formula & space group & case & functional & remark & result \\
\hline
ZrMoGe4 & F222 & - & r²SCAN & - & formation energy per atom -0.2 eV/atom \\
Cd3Mg3S2Se4 & P3m1 & -3% uniaxial deformation along [11-20] & CAM-B3LYP & - & theoretical lowest direct band-gap energy E_dir 4.764 eV \\
C6FI2N3O6 & C2 & - & rVV10 & without LO-TO splitting & highest phonon wavenumber at q = 0 (without LO–TO splitting) 1505 cm-1 \\
Mg2Pb3S3Se2 & R-3m & - & HSE & - & photon energy at which the absorption coefficient reaches 10 μm⁻¹ 2.705 eV; reflectance R at λ = 589 nm 32.39 %; 589 nm refractive index 3.641; extinction coefficient k at 589 nm 0.043; 193 nm refractive index 1.173; extinction coefficient k at 193 nm 1.731 \\
Ag8Al & I4/mmm & - & GFN1-xTB (tight binding) & - & mean atomic volume 19 A^3/atom \\
C3H9ClSn & P2_1/m & - & r2SCAN+D3(BJ) & - & mean atomic volume 12 A^3/atom \\
ordered Cu2Al0.5In0.5S3 & Cm & +2% uniaxial deformation along [001] & HSE & - & density of states N(E) averaged over approximately EF ± 0.4 eV 0.410 states/eV per atom; ΔE vs. the undeformed cell 1.653 meV per atom; uniaxial stress (tension positive) 1.447 GPa \\
chalcopyrite CdGeP2 & I-42d & +4.5% biaxial strain in the (001) plane & CHGNet 0.3.0 (machine-learned potential) & - & ΔE vs. the undeformed cell 5.224 meV per atom; avg. in-plane stress (+ = tension) 0.782 GPa \\
Th4N2Bi2SO & C222 & - & sX-LDA & - & theoretical lowest direct band-gap energy E_dir 0.302 eV; median photon energy of the optical transitions 2.613 eV \\
NbMo4Co & F-43m & - & GGA-PBEsol & not the ground state & formation energy per atom 0.4 eV/atom \\
delta-WN & P-6m2 & - & HSE03 & doubtful: it includes the strain energy of another functional's geometry & ΔE (vs. Pnma phase) 132.5 meV per atom \\
Pt2Ni3B2 & C2/m & at 1.5 gigapascals & r²SCAN & - & reflectance R at λ = 589 nm 58.90 %; 589 nm refractive index 2.548; extinction coefficient k at 589 nm 3.494; 193 nm refractive index 1.839; extinction coefficient k at 193 nm 1.653 \\